First-principles data

| crystal | space group | experiment | theory | formation energy [eV per atom] |
|---|---|---|---|---|
| hexagonal caesium sulphide | P6<sub>3</sub>/mmc | Cs2S (Pnma): formation enthalpy = -87 kcal/mol (298 K) | HSE06+D3 | -1.0 |